antipolar orthorhombic (Pbca) Hf0.5Zr0.5O2 with Si on 3.12% of the cation sites and uncompensated vacancies on 3.12% of the O sites, stress-free, one quasi-random Zr16Hf15SiO62 cell by r2SCAN+rVV10 (remark: an electronic state is unsure) => unit-cell volume per cation site 33.07 Å^3
(Zn, Ti) co-doped layered hexagonal AlN with 8.33% Zn and 8.33% Ti on the cation sites, layers held flat, epitaxially strained to the (0001) plane of the wurtzite phase at +1% biaxial strain, single Al40Zn4Ti4N48 SQS by r2SCAN+rVV10 => unit-cell volume per cation site 19.16 Å^3, c/a ratio 1.391, average biaxial film stress σf (compressive negative) -23.6 GPa
polar orthorhombic ZrO2 (space group Pca2_1) with 3.12% of the cations replaced by Y and 1.56% of the anions replaced by H, unstressed, one Zr31YO63H SQS, uniform polarization inversion, polar → tetragonal → reversed polar by r2SCAN+rVV10 => transition-state cell volume normalized per cation site 34.08 Å^3, calculated Eg (at the transition state) 4.62 eV
tetragonal P42/nmc Hf0.25Zr0.75O2 with Ti substituting 6.25% of the cations, cell and ions relaxed to zero stress, single Zr23Hf7Ti2O64 SQS cell by r2SCAN+rVV10 => unit-cell volume per cation site 33.35 Å^3
scandium-doped HfO2 in the polar Pca2_1 phase, Sc on 6.25% of cation sites with compensating V_O on 1.56% of O sites, coherent with the (001) plane of the polar phase at +1% biaxial strain, in its own most stable orientation, one SQS supercell (Hf30Sc2O63) by r2SCAN+rVV10 => unit-cell volume per cation site 33.40 Å^3, average biaxial film stress σf (compressive negative) 2.5 GPa
Zn-doped wurtzite BeO with Zn on 33.3% of cation sites, fully relaxed, one Be32Zn16O48 SQS, lowest unconstrained polarization switching pathway found for 48 f.u. by r2SCAN+rVV10 => transition-state cell volume normalized per cation site 16.87 Å^3, lattice parameter ratio c/a of the transition-state structure 1.646, calculated Eg (at the transition state) 3.58 eV
layered hexagonal (held flat) GaN with Cr on 25% of the cation sites, stress-free, one quasi-random Ga36Cr12N48 cell by r2SCAN+rVV10 (remark: an electronic state is unsure) => unit-cell volume per cation site 21.81 Å^3, c/a ratio 1.322, N↑ − N↓ spin moment per cell, starting from parallel spins 36 μ_B
wurtzite Al0.67Sc0.33N with Zn on 8.33% of the cation sites and Ti on 8.33% of the cation sites, stress-free, one quasi-random Al24Sc16Ti4Zn4N48 cell, lowest unconstrained path found for polarization reversal in 48 formula units by r2SCAN+rVV10 => transition-state cell volume normalized per cation site 22.46 Å^3, lattice parameter ratio c/a of the transition-state structure 1.272, calculated Eg (at the transition state) 1.00 eV